r²SCAN gives VO2(M1) in P21/c a mass per unit volume of 4.72 g/cm³, a decomposition energy (negative if stable) of 15 meV/atom, a crystal binding energy relative to isolated atoms of 6.07 eV atom⁻¹ and a DOS at the Fermi level of 0.42 per eV per atom. Experimentally, it has a density of 4.654 g/cm³ and a cohesive energy of 5.96 eV per atom (heats of formation).